Computed values

Compound; Symmetry; Case; Theory; Result
MoSeS; P-3m1; -; r2SCAN+D3(BJ); "cell length a 3.233 Å; lattice constant c 25.34 Å"
RuNiSi2; P4/mmm; (110) facet, t_film = 8.2 Å; AM05; electron work function 4.60 eV
TiGeSi; C2/c; -; DFT-PBEsol; "cell length a 4.874 Å; lattice parameter b 8.356 Å; lattice constant c 4.947 Å; mass per unit volume 5.623 g cm⁻³; mean nearest-neighbour (NN) spacing 2.562 Å; lattice parameter β (conventional cell) 119.4 deg"
Mn2CuAl; Pmmm; (110) facet, t_film = 6.4 Å; DFT-PBEsol; surface energy γ 1.89 J m⁻²